Simulation summary

With Stillinger-Weber (force field), we obtain for Zn<sub>2</sub>SSe (space group P6<sub>3</sub>mc) an energy relative to the P3m1 order with 38% unlike pairs of 1.104 meV/atom.
With r²SCAN, we obtain for MgZnO2 (space group P3m1) (P3m1 order with 50% unlike pairs) (remark: doubtful: it includes the strain energy of another functional's geometry) an energy relative to the P3m1 order with 38% unlike pairs of -1.726 meV/atom.
Calculations on gallium aluminum nitride (Ga<sub>3</sub>Al<sub>5</sub>N<sub>8</sub>) (space group P3m1) (ordered P3m1 structure with 12% unlike-atom pairs) with PBE (remark: doubtful: it includes the strain energy of another functional's geometry) yield an energy relative to the P3m1 order with 38% unlike pairs of 0.201 meV/atom.
With HSEsol, we obtain for HfSSe (space group P-3m1) (ordered P-3m1 structure with 12% unlike-atom pairs) (remark: doubtful: it includes the strain energy of another functional's geometry) an energy relative to the P3m1 order with 38% unlike pairs of 1.869 meV/atom.
With LDA, we obtain for MgZnSe2 (space group P3m1) (P3m1 order with 25% unlike pairs) an energy relative to the P3m1 order with 38% unlike pairs of -2.018 meV/atom.
With PET-MAD-S 1.6 (machine-learned potential), we obtain for cadmium mercury telluride (CdHgTe<sub>2</sub>) (space group P3m1) (ordered P3m1 structure with 50% unlike-atom pairs) an energy relative to the P3m1 order with 38% unlike pairs of 0.449 meV/atom.
With rSCAN, we obtain for magnesium zinc oxide (Mg<sub>3</sub>Zn<sub>5</sub>O<sub>8</sub>) (space group P3m1) (ordered P3m1 structure with 12% unlike-atom pairs) (remark: doubtful: it includes the strain energy of another functional's geometry) an energy relative to the P3m1 order with 38% unlike pairs of 2.510 meV/atom.